Simulation summary

SevenNet-0 (machine-learned potential) run on Co4HfZrSi4 (space group C2/m), -1% uniaxial strain along [100] finished: energy difference ΔE with respect to the unstrained lattice = 0.663 meV per atom, uniaxial stress σ (positive in tension) = -1.578 GPa
GGA-PBEsol run on thallous chloride (space group No. 225) finished: mean clamped-ion dielectric constant = 4.210; vs experiment: TlCl (Pm-3m): electronic permittivity = 5.1 (table mostly at 300 K)